DFT results

| formula | case | functional | remark | energy of the final state relative to the neutral dangling bond alone and HCl in the gas [eV] |
|---|---|---|---|---|
| a Ge dangling bond (backed by three Ge) near the interface of HfO2 on Ge(001) | 0.7 Å into the Ge from interface 2, the lower (001) face of Ge against HfO2, total charge 0, reaction: among the atoms of Ge• + HCl, a step that breaks Ge-Ge, Hf-O and O-H and forms Ge-H and Hf-Cl | DFT (r2SCAN) | one path at one site in one model; the end is hardly a minimum; the products have a lower arrangement; not checked against measurements | 0.47 |